compound, space group, functional, formation energy [eV/atom]
Co3IrRu3, "P3m1, no. 156", GGA-PBEsol, 0.09